DFT results

- Cr(CO)<sub>6</sub>/NH-terminated TiN(111), NH filling the next N layer, molecular adsorption, coverage 1.08 nm⁻²: r2SCAN+rVV10 (remark: an idealized termination) shortest nonbonded distance from adsorbate O to surface H 2.47 Å
- Si(nPr)(OMe)3 adsorbed on Si(100)-(2×1), with one H on each dimer atom, coverage 0.42 per nm², intact: r2SCAN+rVV10 shortest nonbonded distance from adsorbate O to surface H 2.58 Å
- W(CO)<sub>6</sub>/β-Si<sub>3</sub>N<sub>4</sub>(0001) adsorption system with site densities of 6.0 per nm² for OH and 6.0 per nm² for NH, molecular adsorption, coverage 0.67 nm⁻²: r2SCAN+rVV10 (remark: the surface is metastable, as it has a lower form) shortest nonbonded distance from adsorbate O to surface H 2.44 Å